compound & space group & system & theory & remark & ΔE$_{sub}$ [eV] \\
\hline
Ag5CuSn2 & Pm & In substituting for Sn (site 2 of 2), 1 in 8 & rev-vdW-DF2 & doubtful: it includes the strain energy of another functional's geometry & -0.39 \\
InGaP2 & Pm & Ge substituting for P (site 4 of 6), 1 in 12 & PBE+D3 & doubtful: it includes the strain energy of another functional's geometry & 1.48 \\
ordered Ge$_{0.9}$Si$_{0.1}$ & Cm, monoclinic & Sb substitutional on Ge (site 3 of 9), 1 in 27 & PBE+rVV10L & doubtful: it includes the strain energy of another functional's geometry & 0.77 \\
ordered In$_{0.25}$Ga$_{0.75}$N & P3m1, trigonal & Cd substitutional on Ga (site 1 of 3), 1 in 12 & r2SCAN & doubtful: it includes the strain energy of another functional's geometry & 3.69 \\